- beta-Si<sub>3</sub>N<sub>4</sub>, nearest-neighbor C<sub>Si</sub>–C<sub>Si</sub> pair, net spin 1 μB at charge -1 and 0 μB at charge -2, in a metastable form at charge -1: HSE06 (remark: one charge is never the lowest (negative U)) (-/2-) double acceptor level above the valence band 1.41 eV, (-/2-) double acceptor level below the conduction band 4.35 eV
- 3R-InSe, Fe<sub>i</sub>: HSE06 (remark: a lower state may be missing; less sure for a partly filled d or f shell; this method missed its lab check) (2+/+) double donor level above the valence band 0.68 eV, (2+/+) double donor level below the conduction band 0.46 eV